Simulation summary

[ωB97M-V/SMD//B3LYP-D4 with no outer waters] [AlF2(OH)(H2O)3](aq), singlet state, octahedral geometry: lowest Wiberg bond order from Al to F = 0.47, highest Wiberg bond order from Al to F = 0.48, Wiberg bond order from Al to hydroxide = 0.54, lowest Wiberg bond order from Al to water = 0.28, highest Wiberg bond order from Al to water = 0.30